| Compound | Space group | Case | Theory | Result |
|---|---|---|---|---|
| RuRh | Pm3̄m, no. 221 | - | GGA-PBEsol | density of states N(E) averaged over approximately EF ± 0.2 eV 2.063 states/eV per atom; average Fermi velocity 2.962 10⁵ m/s; spin polarisation of the electronic states near the Fermi level -10.82 %; maximum spin magnetic moment on a single atom 0.288 μ_B; energy relative to the CuPt-type phase 505.9 meV per atom |
| TiAl | P-6m2 | -2% biaxial strain in the (0001) plane | DFT-LDA | density of states N(E) averaged over approximately EF ± 0.2 eV 1.068 states/eV per atom; average Fermi velocity 3.251 10⁵ m/s; mean in-plane stress (negative in compression) -4.947 GPa |
| Nb₂CN | R3̄m, no. 166 | biaxially strained by +1% in the (101̄0) plane, cell otherwise fixed | GGA-PBE | density of states N(E) averaged over approximately EF ± 0.2 eV 0.313 states/eV per atom; average Fermi velocity 7.299 10⁵ m/s |
| Hf₄CN₃ | R3̄m, no. 166 | - | r2SCAN+rVV10 | density of states N(E) averaged over approximately EF ± 0.2 eV 0.259 states/eV per atom |
| TaGe2 | I4/mmm | at 9 GPa | GGA-PBE | density of states N(E) averaged over approximately EF ± 0.2 eV 0.483 states/eV per atom |
| eta-Cu₂In | - | - | PW91 | density of states N(E) averaged over approximately EF ± 0.2 eV 0.200 states/eV per atom |
| Ag₄Bi₃Sb | P6̄m2, no. 187 | - | GGA-PBE | density of states N(E) averaged over approximately EF ± 0.2 eV 0.444 states/eV per atom |
| ThRh2 | P63/mmc | at 3 GPa | GGA-PBEsol | density of states N(E) averaged over approximately EF ± 0.2 eV 0.256 states/eV per atom |